First-principles data

## monoclinic BiLaO₄ in C2/c
r²SCAN shifted to the HSE06 gap results
zero-frequency electronic refractive index: 2.18
ε_∞: 4.74
n(589 nm): 2.30
zero-frequency electronic birefringence Δn(0): 0.074
Δn at 589 nm: 0.080
threshold energy for direct absorption of 1 per micrometer: 2.62 eV